First-principles data

According to DFT (r2SCAN), the C-O pair (interstitial C and interstitial O) in Ru (P6$_{3}$/mmc) (supercell of 96 sites, d(C–O) = 2.19 Å, 3 host neighbors in common, CN(C–Ru) = 6, CN(O–Ru) = 4) has a change in relaxation volume upon pair formation of 0.4 Å3, a largest shift in position of any host atom of 0.42 angstrom, a partial charge on carbon from Bader analysis of -0.77 e, a nearest C–Ru separation of 1.91 angstrom, a partial charge on oxygen from Bader analysis of -0.94 e and a nearest O–Ru separation of 1.82 angstrom.